First-principles data

Formula	System	Functional	Remark	Segregation energy relative to the film center (negative = favorable) [eV per Si]
free-standing (0001) film of 6 cation layers cut from hexagonal (P-3m1) La2O3	indexed on a 3.9 × 3.9 × 6.1 Å cell, 2×2 cell, bare, doped with 1 Si for La and 1 N for O per 53 Å² cell, dopants in the outermost cation layer	r2SCAN+rVV10	this method missed its lab check; includes a lasting rearrangement of the host	-1.561
a free-standing (101) film of 6 cation layers cut from tetragonal (P42/nmc) Hf0.5Zr0.5O2	indexed on a 3.6 × 3.6 × 5.2 Å cell, Hf and Zr in alternate planes, with 2 H2O taken up on each face, doped with 1 Si for Hf per 45 Å² cell, dopants in the second cation layer at the face with the higher vacuum level before doping	r2SCAN on r2SCAN+rVV10 geometries	the same calculation in r2SCAN+rVV10 missed its lab check	-0.421